With PBE, we obtain for AuCu₃Sn₄ (10-10) [P-3m1] (thickness t = 11.0 Å) a mean distance to the nearest neighbour of 2.627 Å, a distance between the film's outermost nuclei of 9.508 Å and a shortest distance between two atoms of 2.510 Å. Calculations on Ga₃P₂As (010) [Imm2] (thickness t = 11.8 Å) with PBE yield a mean distance to the nearest neighbour of 2.386 Å, a distance between the film's outermost nuclei of 10.30 Å and a shortest distance between two atoms of 2.356 Å. Calculations on Re₃Ir (100) [I4/mmm] (thickness t = 3.9 Å) with PBEsol yield a mean distance to the nearest neighbour of 2.509 Å, a distance between the film's outermost nuclei of 1.769 Å and a shortest distance between two atoms of 2.487 Å. Calculations on the (11-20) surface of MnFeNi [P3m1] (6.1 Å film) with PBEsol (remark: doubtful) yield a mean distance to the nearest neighbour of 2.287 Å, a distance between the film's outermost nuclei of 4.723 Å and a shortest distance between two atoms of 2.238 Å.